IrBa2O4 (I4/mmm, tetragonal) ((110) plane strained biaxially by +1%, remaining dimensions unchanged) was studied in hybrid DFT (HSE06), where its near-Fermi-level density of states (DOS, window half-width ≈ 0.2 eV) equals 0.404 states/eV per atom, its E(ε) − E(0) equals 2.581 meV/atom and its average in-plane stress (tensile positive) equals 2.573 GPa. Cd4SSeTe2 (Pmm2) was studied in DFT-LDA, where its near-Fermi-level density of states (DOS, window half-width ≈ 0.2 eV) equals 0.375 states/eV per atom. Sn2Pd3Ag2 (R3m, rhombohedral) was studied in DFT-LDA, where its near-Fermi-level density of states (DOS, window half-width ≈ 0.2 eV) equals 0.304 states/eV per atom. Within DFT (r2SCAN), Ag4PdCa (F-43m, cubic) (-0.5% biaxial strain parallel to (111)) is found to have a near-Fermi-level density of states (DOS, window half-width ≈ 0.2 eV) of 0.258 states/eV per atom, an E(ε) − E(0) of 0.433 meV/atom and an average in-plane stress (tensile positive) of -0.736 GPa. AlCa3 (P-6m2, hexagonal) was studied in DFT (PBEsol), where its near-Fermi-level density of states (DOS, window half-width ≈ 0.2 eV) equals 1.171 states/eV per atom, its Fermi-surface average of vF equals 2.692 10⁵ m/s, its ħω_p (directional average) equals 3.720 eV, its ħω_p,ab equals 3.981 eV, its ħω_p,c equals 3.134 eV and its product of resistivity and electron mean free path, averaged over directions equals 16.07 10⁻¹⁶ Ω m². Within hybrid DFT (HSE06), Lu2TeS (R3m, rhombohedral) (remark: doubtful: the average over energy may be far from the value at the Fermi level itself, and can even change the other way) is found to have a near-Fermi-level density of states (DOS, window half-width ≈ 0.2 eV) of 0.135 states/eV per atom. Sn3ZnRu4La2 (P-4m2, tetragonal) was studied in hybrid DFT (HSE06), where its near-Fermi-level density of states (DOS, window half-width ≈ 0.2 eV) equals 0.325 states/eV per atom. Within DFT (PBEsol), CoInSi (P21/m) (+3% biaxial strain in the (010) plane) is found to have a near-Fermi-level density of states (DOS, window half-width ≈ 0.2 eV) of 0.538 states/eV per atom, an E(ε) − E(0) of 17.26 meV/atom and an average in-plane stress (tensile positive) of 5.650 GPa. Within DFT-LDA, AuNi2Pt3 (P4/mmm, tetragonal) (at p = 10 GPa) is found to have a near-Fermi-level density of states (DOS, window half-width ≈ 0.2 eV) of 1.504 states/eV per atom, a DOS spin polarization near EF of -10.67 % and a largest atomic spin magnetic moment of 0.335 μ_B. MoAgPt (I4mm) (on the lattice of MoRhPt) was studied in vdW-DF-cx, where its near-Fermi-level density of states (DOS, window half-width ≈ 0.2 eV) equals 0.530 states/eV per atom and its Fermi-surface average of vF equals 5.486 10⁵ m/s. Within vdW-DF2, Ni2Nb3Ta (Amm2, orthorhombic) (-0.8% biaxial strain parallel to (100)) is found to have a near-Fermi-level density of states (DOS, window half-width ≈ 0.2 eV) of 0.827 states/eV per atom. Within hybrid DFT (HSE06), Hf2CuAl (Pmmm) is found to have a near-Fermi-level density of states (DOS, window half-width ≈ 0.2 eV) of 0.519 states/eV per atom and a Fermi-surface average of vF of 5.074 10⁵ m/s.